[r²SCAN on r²SCAN+rVV10 geometries] bare Cu(111) surface, surface Cu atom (bonded to H and 9 Cu; level with the adsorbate-free surface's top heavy atom; one of 3 alike) beside reacted SbH3 (split into H2Sb (on Cu) and H (on Cu)), coverage 1.14 × 10¹⁴ cm⁻² (remark: other products may be lower): Bader charge of Cu (ground state) = 0.08 e, Bader charge of Cu (with the core hole, counting its charge) = 0.57 e, range of the initial-state Cu 2p3/2 shifts over the like atoms (highest less lowest) = 0.11 eV